Simulation summary

| crystal | space group | functional | conduction-band density-of-states effective mass [m_0] | effective density of states at the conduction band edge at 300 K [cm^-3] | gap to the next-higher conduction band in the same spin channel [eV] | valence-band hole effective mass [m_0] | m*_DOS,h [m_0] | valence-band effective DOS at 300 K [cm^-3] |
|---|---|---|---|---|---|---|---|---|
| NH4MnAs3S6 | R3, no. 146 | DFT-r2SCAN | 5.3 | 3e+20 | 0.02 | 5.6 | 5.9 | 3.6e+20 |